Simulation summary

1. Rh7Pt2 (P-31m): DFT-r2SCAN plasma frequency 7.83 eV, rms Fermi velocity 4.88 ×10⁵ m/s, resistivity times mean free path 4.21 ×10⁻¹⁶ Ω m², lowest plasma frequency 7.53 eV, highest plasma frequency 7.97 eV, resistivity times mean free path along best axis 4.11 ×10⁻¹⁶ Ω m²
2. Rb2SrCd2O4 (C2/m): DFT-r2SCAN electron mass (at 21° from the normal to the ab plane) 0.29 m_e, electron mass (along [10−1]) 0.60 m_e, electron mass (along b) 0.66 m_e
3. BaInBi (P3m1): r2SCAN+rVV10 gap slope with pressure -39.6 meV/GPa, computed gap slope with log volume 1.24 eV, computed least direct gap slope with log volume 0.53 eV, hydrostatic bulk modulus 31.2 GPa
4. NaAuI2 (R-3m): r2SCAN+rVV10 field gradient Vzz (Na) -0.066 ×10²¹ V/m², field gradient's asymmetry (Na) 0.00, quadrupole coupling size (Na) 0.166 MHz, highest NQR line (Na) 0.083 MHz, field gradient Vzz (I) 48.9 ×10²¹ V/m², field gradient's asymmetry (I) 0.00
5. Ba6P2Br3Cl (C2/m): r2SCAN+rVV10 formation energy -1.9 eV/atom
6. Rb2NpBr6 (P4/mnc): r2SCAN+U sizes of spin moments (with spin-orbit coupling, Np) 2.83 μB
7. La5AgTe4 (Immm): r2SCAN+rVV10 field gradient Vzz (Ag) -11.5 ×10²¹ V/m², field gradient's asymmetry (Ag) 0.57
8. NaAuCl6 (C2/m): r2SCAN+rVV10 energy above hull 68 meV/atom, cohesive energy 2.39 eV/atom, density 3.13 g/cm³, formation energy with spin-orbit coupling -0.792 eV/atom
9. Gd2YNiPt2Sn3 (Amm2): DFT-r2SCAN states at the Fermi level 0.29 per eV per atom
10. MoMn2Pd9 (P4/mmm): DFT-r2SCAN mean Bader basin volume (Mo) 13.2 Å³, mean Bader basin volume (Mn) 11.1 Å³, mean Bader basin volume (Pd) 15.9 Å³
11. SrAl4Sb2O12 (I4/m): DFT-r2SCAN quadrupole coupling size (Al) 2.76 MHz, highest NQR line (Al) 0.819 MHz, field gradient Vzz (Sb) 5.14 ×10²¹ V/m², field gradient's asymmetry (Sb) 0.03, quadrupole coupling size (Sb) 67.5 MHz, highest NQR line (Sb) 20.2 MHz
12. C11H8CdClN3S (P-1): r2SCAN+rVV10 mean Bader charge (Cd) 1.25 e, mean Bader charge (C) 0.24 e, mean Bader charge (N) -1.35 e, mean Bader charge (H) 0.09 e, mean Bader charge (S) 0.16 e, mean Bader charge (Cl) -0.68 e
13. FeCoAl2 (P4/mmm): DFT-r2SCAN unscreened plasma energy of free electrons 2.82 eV, least unscreened plasma energy over polarisations 2.71 eV, lowest plasmon 19.47 eV, sunlight absorbed by an opaque piece 48 %, daylight through a 10 nm film 27 %, width of hyperbolic range 0.00 eV
14. NiCu2Sn4 (C2/m): DFT-r2SCAN permittivity at 633 nm (ε1) -14, permittivity at 633 nm (ε2) 28
15. CrMn2Rh (P4/mmm): DFT-r2SCAN colour CIELAB (L*) 74, colour CIELAB (a*) 1, colour CIELAB (b*) -1, colour CIELAB (C*) 1
16. Nb4GeC2Sb (P-6m2): DFT-r2SCAN absorption of a small sphere in water (400 to 700 nm) 13 μm²/μm³, absorption of a small sphere in water (700 to 1350 nm) 4.5 μm²/μm³